1. α-Ge3N4, niobium on the germanium site (site 2 of 2), 1 in 12: DFT-r2SCAN lattice constant a 8.319 Å, lattice constant c 5.976 Å, mean distance from the doped site to its 4 nearest neighbours 1.976 Å, change in volume per atom 2.915 %
2. rock-salt TiC, chromium on the titanium site, 12.5% Cr: r²SCAN+SOC density of states within about 0.4 eV of the Fermi level 0.294 states/eV per atom, net spin moment of the cell 1.954 μB, largest spin moment on one atom 1.802 μB, largest orbital moment on one atom, in size 0.021 μB
3. PdAuSnBi (P3m1): DFT-PBEsol volume 22 Å³/atom
4. rhombohedral sodium bismuth zirconium sulfide Na3Bi3ZrS8 (R-3m, No. 166): MACE-MPA-0 (machine-learned potential) volume 25 Å³/atom
5. orthorhombic In2AlBAs4 (Amm2, No. 38): DFT-HSE06 calculated band gap 0.3 eV
6. tetragonal AgBiOSe (P4/nmm, No. 129), neutral selenium vacancy, 32-atom cell: DFT-r2SCAN mean outward shift of the defect site's first shell of neighbours -0.393 Å, largest shift of a host atom 1.029 Å
7. rocksaline MgMoN2, tellurium on the magnesium site, 1 in 8: DFT (LDA) calculated gap between filled and empty levels 0.000 eV
8. orthorhombic calcium gallium oxide Ca2Ga2O5 (Ima2, No. 46), phosphorus on the oxygen site (6-fold site), 1 in 20: PBEsol+D3(BJ) (remark: doubtful: it includes the strain energy of another functional's geometry) substitution energy 7.3 eV
9. TiNiSi-type TiPtGe (010), 5.8 Å film: DFT-HSE06 calculated band gap 0.0 eV
10. α-Cu2As2O7: DFT-r2SCAN (remark: not the ground state) calculated widest gap near the Fermi level 0.801 eV, calculated gap between filled and empty levels 0.801 eV
11. cubic Nb3W5 intermetallic (Im-3m, No. 229), neutral tungsten vacancy (next to 6 Nb and 2 W), 32-atom cell: DFT-HSE06 density of states within about 0.4 eV of the Fermi level 0.529 states/eV per atom
12. monoclinic ordered GeS0.375Te0.625 (Pm, No. 6), selenium on the tellurium site (site 1 of 5), 1 in 10: r²SCAN0 (remark: doubtful) calculated widest gap near the Fermi level 0.757 eV, calculated gap between filled and empty levels 0.757 eV